| Crystal | Space group | System | Method | Remark | Result |
|---|---|---|---|---|---|
| copper(I) tetracyanoborate | P-43m | - | DFT-r2SCAN | - | median optical excitation energy 7.674 eV |
| Zr2Rh3Si | R-3m | neutral interstitial N (N_{i}), 24-atom supercell, referenced to the pure elements | WC | doubtful: it includes the strain energy of another functional's geometry | E_f -0.56 eV |
| Cr5Co | Cmmm | - | MACE-MPA-0 (machine-learned potential) | without LO-TO splitting | ω_max(Γ) 248 1/cm |
| SrCaMgPAs | Cmc21 | neutral Ca monovacancy (V_{Ca}), 60-atom supercell, referenced to the pure elements | DFT (LDA) | doubtful: it includes the strain energy of another functional's geometry | E_f 4.53 eV |
| Ba6PtNi | P-31c | Co replacing Pt (Co_{Pt}), substitution level 1/4 | DFT-r2SCAN | - | DOS within ~0.4 eV of E_F 0.869 states/eV per atom |
| In3Al3P2Sb4 | P1 | - | DFT-r2SCAN | - | theoretical widest band gap in the vicinity of the Fermi level 0.352 eV; theoretical E_gap (HOMO-LUMO) 0.352 eV |
| AgIn2 | Fm-3m | - | DFT-r2SCAN | doubtful | DOS within ~0.4 eV of E_F 0.335 states/eV per atom |
| TiWNiCu | P4mm | - | WC | - | largest atomic spin magnetic moment 0.000 Bohr magnetons |